Simulation summary

The (100) surface of LaPdSn2 [Cmcm] (4.5 Å film) was studied in hybrid DFT (HSE06) (remark: doubtful: it includes the strain energy of another functional's geometry), where its E_surf equals 0.91 J/m^2.
Within SevenNet-l3i5 (machine-learned potential), the NiPt2Co (110) surface [P4/mmm, #123] (5.7 Å slab) is found to have an E_surf of 2.11 J/m^2.
The (001) surface plane of silver(I) nitrate (AgNO3) [P21212, #18] (5.1 Å slab) was studied in DFT (r2SCAN), where its E_surf equals 0.25 J/m^2.
Within DFT (PBEsol), the ZnLaMg (10-10) surface [P-62m, #189] (12.7 Å slab) is found to have an E_surf of 1.11 J/m^2.
the In5Pt (110) surface [I4/mcm, #140] (10.5 Å slab) was studied in hybrid DFT (HSE06) (remark: doubtful: it includes the strain energy of another functional's geometry), where its E_surf equals 0.59 J/m^2.
Within hybrid DFT (HSE06), the (100) surface plane of triiron aluminide (Fe3Al) [I4/mmm, #139] (10.0 Å slab) (remark: doubtful: it includes the strain energy of another functional's geometry) is found to have an E_surf of 1.80 J/m^2.
the PtRhMo (110) surface [I4mm, #107] (9.7 Å slab) was studied in hybrid DFT (HSE06) (remark: doubtful: it includes the strain energy of another functional's geometry), where its E_surf equals 2.82 J/m^2.
Within HSE03, the AlZnNi4Hf2 (11-20) surface [P-3m1, #164] (10.1 Å slab) (remark: doubtful: it includes the strain energy of another functional's geometry) is found to have an E_surf of 2.04 J/m^2.
Within vdW-DF3-opt1, the Pt6Y2Si (110) surface [C2/m, #12] (9.5 Å slab) (remark: doubtful: it includes the strain energy of another functional's geometry) is found to have an E_surf of 2.04 J/m^2.
Within MEAM (force field), the Fe5Cr2 (001) surface [I4/mmm, #139] (9.6 Å slab) is found to have an E_surf of 2.23 J/m^2.
The (101) surface of Sc2HfP2 [P4/mbm] (12.7 Å film) was studied in mBEEF (remark: doubtful: it includes the strain energy of another functional's geometry), where its E_surf equals 1.77 J/m^2.
The (10-10) surface of TaMoSi [P-62m] (17.9 Å film) was studied in rev-vdW-DF2 (remark: doubtful: it includes the strain energy of another functional's geometry), where its E_surf equals 3.02 J/m^2.
the InIrHf (10-10) surface [P-62m, #189] (15.5 Å slab) was studied in HSEsol (remark: doubtful: it includes the strain energy of another functional's geometry), where its E_surf equals 2.19 J/m^2.
the WSb2S (110) surface [C2/m, #12] (9.4 Å slab) was studied in DFT (r2SCAN), where its E_surf equals 0.90 J/m^2.
the Ag2Ca3Ba2 (110) surface [C2/m, #12] (8.4 Å slab) was studied in HSE12s (remark: doubtful: it includes the strain energy of another functional's geometry), where its E_surf equals 0.46 J/m^2.
Within BEEF-vdW, the Mo3Ge2Si4 (101) surface [I4/mmm, #139] (9.6 Å slab) (remark: doubtful: it includes the strain energy of another functional's geometry) is found to have an E_surf of 2.35 J/m^2.